DFT results

## substitutional N on an O site with added H near the amorphous HfO$_2$/amorphous In$_2$O$_3$ interface, 2.3 angstroms inside the In$_2$O$_3$ (amorphous) from interface 1
TASK results
remark: one site in one model; a metastable level in HSE06; the glass itself may hold the carrier; the passivant doesn't stay bonded at the defect; includes a wider rearrangement of the stack; its depth differs with its charge; the same calculation in HSE06 missed its lab check
(+6/+5) charge transition level above the a-In$_2$O$_3$ VBM: 1.51 eV
(+5/+4) charge transition level above the a-In$_2$O$_3$ VBM: 1.30 eV
(+2/+1) charge transition level above the a-In$_2$O$_3$ VBM: 1.09 eV